First-principles data

| formula | case | method | remark | surface stress f$_{xx}$ (x along the 5.04 Å cell edge, tensile > 0) [N/m] | diagonal component of the surface stress tensor perpendicular to the 5.04 Å lattice vector (tension taken as positive) [N/m] | magnitude of the surface stress f$_{xy}$ (x along the 5.04 Å cell edge) [N/m] |
|---|---|---|---|---|---|---|
| T-phase (P42/nmc) HfO$_2$ (110) film with 8 layers of metal ions and vacuum on both sides | pristine surface, indexed using lattice parameters 3.6, 3.6 and 5.2 Å | r2SCAN+rVV10 | not checked against measurements; it may have no barrier to the lower form; only metastable | 3.33 | 6.49 | 0.04 |